Simulation summary

- bare (111) face of platinum, MoCl5 adsorbed on a full inhibitor layer of ethanol (bound by EtOH → C2H5O* + ½ H2; 4.2 per nm²), slab cell with a surface area of 1.67 nm²: transition-state theory on r2SCAN+rVV10 (remark: not checked against measurements; the reference layer relaxed to a lower form; with estimated vibrations) Arrhenius activation energy of molecular desorption (400 °C) 1.42 eV, log10 of the prefactor of molecular desorption in s⁻¹ (400 °C) 18.2, log10 of the rate constant of molecular desorption in s⁻¹ (250 °C) 4.5, log10 of the rate constant of molecular desorption in s⁻¹ (400 °C) 7.6, log10 of the rate constant of molecular desorption in s⁻¹ (550 °C) 9.5
- clean Si0.75Ge0.25(001)-2×1, strained to the lattice of Si (−1.0%), reaction GeH4(g) → GeH3* + H* (dissociative adsorption) at the two atoms of one dimer (bare Si and bare Si), 2.36 nm² cell: r2SCAN+rVV10 (remark: one random arrangement of the alloy) Ge-Si distance at the transition state (a bond that the reaction forms) 2.94 Å, H-Si distance at the transition state (a bond that the reaction forms) 1.59 Å, Ge-H distance at the transition state (a bond that the reaction breaks) 1.83 Å, lower bound on the transition state's imaginary frequency 224 cm-1
- the gas-phase dissociative ionization e⁻ + ClF4 → ClF3⁺ + F + 2 e⁻: B2GP-PLYP-D3(BJ)//ωB97X-D3(BJ) (remark: not checked against measurements) thermochemical threshold energy at 0 K 12.98 eV
- gaseous RuCpMe⁻, doublet, anion of: (cyclopentadienyl)(methyl)ruthenium: r2SCAN-D4//ωB97X-D3(BJ) (remark: a ground state's spin is unsure) electronic energy of the quartet relative to the doublet 0.11 eV